clean Mo(110), H2 adsorbed on a full inhibitor layer of acetylacetone (enol) (bound by Hacac → C5H7O2* + ½ H2; 3.3 per nm²), 1.54 nm² cell, gas at 10 Pa by transition-state theory on rev-vdW-DF2//r2SCAN+rVV10 (remark: r2SCAN+rVV10 missed its lab check on layers' densities and losses) -> log10 θeq of the intact molecule at 250 °C, neglecting reactions -6.9
a-Al2O3 with a surface OH coverage of 7.2 per nm², bis(ethylcyclopentadienyl)ruthenium adsorbed on a full inhibitor layer of (dimethylamino)trimethylsilane (bound by SiMe3(NMe2) + H* → SiC3H9* + C2H7N; 2.7 per nm²), less one molecule per cell,, 1.11 nm² cell, gas at 10 Pa by transition-state theory on rev-vdW-DF2//r2SCAN+rVV10 (remark: not checked against measurements; one patch of a glass that a learned potential made; the slab has a lower form; with estimated vibrations) -> log10 θeq of the intact molecule at 250 °C, neglecting reactions -7.2